Calculated properties

SrMgAgSn2 [I-4m2], (100) surface, 6.9 Å film by r²SCAN+D3(BJ) -> surface energy 1.0 J/m2
(100) Rh2Si surface [Pnma], 10.7 Å slab by HSEsol (remark: doubtful: it includes the strain energy of another functional's geometry) -> surface energy 2.7 J/m2
(110) Sc4AgZn surface [P4/mmm], 4.6 Å slab by DFT (LDA) (remark: doubtful: it includes the strain energy of another functional's geometry) -> surface energy 1.2 J/m2
(100) BaFeP surface [P4/nmm], 9.5 Å slab by DFT-r2SCAN -> surface energy 1.0 J/m2
(110) Cu2ZrS3 surface [C2/m], 10.9 Å slab by r²SCAN+D3(BJ)-ATM -> surface energy 0.8 J/m2
(110) MgTiIrGa surface [F-43m], 19.7 Å slab by MACE-MPA-0+D3(BJ) (machine-learned potential) -> surface energy 2.1 J/m2
(10-10) Ti3Cu4Ge2 surface [P-62m], 15.9 Å slab by MACE-MPA-0 (machine-learned potential) -> surface energy 1.8 J/m2
(111) VRu3 surface [Pm-3m], 10.8 Å slab by DFT-r2SCAN -> surface energy 2.4 J/m2
(100) Au3InSbBi surface [P21/m], 14.8 Å slab by DFT-r2SCAN (remark: doubtful: it includes the strain energy of another functional's geometry) -> surface energy 0.4 J/m2
Ti2GeN [R-3m], (11-20) surface, 4.5 Å film by r²SCAN+SOC -> surface energy 1.9 J/m2
(10-10) Rb2PuCl6 surface [P-3m1], 6.3 Å slab by SevenNet-0 (machine-learned potential) -> surface energy 0.1 J/m2
(110) TaMn5Al4 surface [P4/mmm], 8.4 Å slab by MACE-MPA-0 (machine-learned potential) -> surface energy 1.8 J/m2
(100) orthorhombic AgAlO2 surface, 13.4 Å slab by rev-vdW-DF2 (remark: doubtful: it includes the strain energy of another functional's geometry) -> surface energy 1.3 J/m2
(100) Be4B surface [P4/nmm], 6.7 Å slab by HISS (remark: doubtful: it includes the strain energy of another functional's geometry) -> surface energy 2.2 J/m2
Nb5Ga3 [I4/mcm], (101) surface, 4.5 Å film by PET-OMAD-S (machine-learned potential) -> surface energy 2.1 J/m2
Co2Ni2InSb [P-6m2], (11-20) surface, 4.2 Å film by DFT-r2SCAN (remark: not the ground state; doubtful) -> surface energy 1.0 J/m2
Ti3Fe2Al [P4/mmm], (101) surface, 11.1 Å film by MS0 (remark: doubtful: it includes the strain energy of another functional's geometry) -> surface energy 2.5 J/m2
(10-10) Mg3Y3Pt2Al surface [P-62m], 6.4 Å slab by DFT-HSE06 (remark: doubtful: it includes the strain energy of another functional's geometry) -> surface energy 1.2 J/m2
(010) In3GaN2As2 surface [Cm], 7.7 Å slab by DFT-r2SCAN -> surface energy 0.7 J/m2
(11-20) Cr2TaNbC4 surface [R-3m], 7.7 Å slab by DFT-r2SCAN -> surface energy 3.4 J/m2
(110) MoRu2Si surface [P4/mmm], 6.0 Å slab by DFT-HSE06 (remark: doubtful: it includes the strain energy of another functional's geometry) -> surface energy 2.8 J/m2
InAl2P3 [Cc], (010) surface, 11.9 Å film by N12 (remark: doubtful: it includes the strain energy of another functional's geometry) -> surface energy 0.8 J/m2
(001) MgTi4O8 surface [F-43m], 12.6 Å slab by BEEF-vdW (remark: doubtful: it includes the strain energy of another functional's geometry) -> surface energy 0.6 J/m2
(101) Ca4AlSn3 surface [I4/mcm], 13.3 Å slab by DFT-r2SCAN -> surface energy 0.8 J/m2
(311) Pd3Ag surface [Pm-3m], 10.6 Å slab by MACE-MPA-0 (machine-learned potential) -> surface energy 1.5 J/m2
(001) LaO3 surface [Cmcm], 4.2 Å slab by DFT-HSE06 (remark: doubtful: it includes the strain energy of another functional's geometry) -> surface energy 0.4 J/m2
Zn2SnSiN4 [Pmn21], (110) surface, 8.4 Å film by r²SCAN+D3(BJ)-ATM -> surface energy 1.9 J/m2
(100) Al5PSb4 surface [I-4], 9.5 Å slab by SevenNet-0 (machine-learned potential) -> surface energy 0.7 J/m2
(110) NaPbIrH6 surface [F-43m], 7.8 Å slab by HISS (remark: doubtful: it includes the strain energy of another functional's geometry) -> surface energy 0.3 J/m2
monoclinic ZrO2 [P21/c], (110) surface, 7.3 Å film by MACE-MPA-0 (machine-learned potential) -> surface energy 1.0 J/m2; vs measured: ZrO2 (monoclinic, P21/c): mean surface energy = 3.4 J/m² (surface enthalpy, anhydrous surface, averaged over facets, calorimetry on nanoparticles)
(101) MgHf4Zr5 surface [P4/mmm], 9.3 Å slab by DFT (LDA) (remark: doubtful: it includes the strain energy of another functional's geometry) -> surface energy 2.0 J/m2
Fe5PtPdNi3 [Amm2], (010) surface, 3.6 Å film by DFT-HSE06 (remark: doubtful: it includes the strain energy of another functional's geometry) -> surface energy 1.9 J/m2